## clean Ir(111), surface Ir atom (bonded to H and 9 Ir; level with the adsorbate-free surface's top heavy atom; one of 2 alike) beside reacted SiHMe3 (split into C3H9Si (on Ir) and H (on Ir)), coverage 0.98 per nm²
RPBE ΔSCF on r²SCAN+rVV10 geometries results
remark: its lab check passed, but had no case like this; other products may be lower
core-level Ir 4f7/2 binding energy (from the Fermi level, calibrated to one measured line): 60.32 eV
core-level Ir 4f7/2 binding-energy shift (relative to the substrate's own line): -0.49 eV